We ran N12-SX on MgZr$_2$Ti in P4/mmm (remark: doubtful) and found that its Fermi-surface average of v$_F$ is 3.314 10⁵ m/s.
When TiCoCuIn in F$\bar{4}$3m is calculated with PET-OMat-S (machine-learned potential) (remark: without LO-TO splitting), the maximum zone-center phonon frequency (no LO-TO splitting) is 219 cm^-1.
When Fr2AgBiBr6 in Fm-3m is calculated with PBEsol, the bulk elastic modulus is 27 GPa.
We ran HSE06 on ordered Ge$_{0.3}$Si$_{0.7}$ in R3m and found that its lowest zone-centre optic mode frequency (negative when imaginary) is 66.40 cm^-1.
We ran optPBE-vdW on CsRbH4As2 in Pm and found that its formation energy is -0.25 eV atom⁻¹.
We ran PET-OMat-S (machine-learned potential) on ordered Sn$_{0.25}$Si$_{0.75}$ in P$\bar{3}$m1 (pressurized to 3 GPa) and found that its volume per atom is 23.0 A^3/atom.
When Ga$_2$AlAsSb$_2$ in P3m1 (+2.25% [0001] uniaxial strain) is calculated with r2SCAN, the unit-cell edge length a is 4.226 Å, the c lattice constant is 10.64 Å, the density is 4.892 g/cm3, the average nearest-neighbour interatomic distance is 2.571 Å, the minimum distance from Ga to its nearest neighbors is 2.484 Å and the maximum first-shell bond length around gallium is 2.697 Å.
We ran r2SCAN on La2InN in P63/mmc and found that its volume per atom is 25.8 A^3/atom.